* HgPoS2 [R-3m]: optB86b-vdW cell volume per atom 27.9 Å³ per atom
* Sc<sub>5</sub>As<sub>3</sub>Te<sub>2</sub> [R-3m]: r2SCAN cell volume per atom 22.4 Å³ per atom
* OsSi [F-43m]: r2SCAN+rVV10 ρ<sub>calc</sub> 9.58 g cm⁻³, energy above the convex hull of competing phases 1109 meV/atom, E<sub>coh</sub> 5.97 eV/atom, density of states at the Fermi energy 0.24 per eV per atom [measured: OsSi (FeSi type, P213): density = 13.71 g/cm³]
* CaCo2O4 [P2/m]: r2SCAN+rVV10 cell volume per atom 10.5 Å³ per atom